{"compound": "WSeTe", "system": "ultrathin sheet, -2% biaxial strain in its plane", "method": "r²SCAN+D3(BJ)", "remark": "doubtful", "electron affinity [eV]": 3.88}
{"compound": "ordered In₀.₂₅Sc₀.₅Al₀.₂₅N", "space_group": "#115", "method": "r2SCAN", "remark": "doubtful", "hole mass (harmonic mean over directions) [m_e]": 1.088}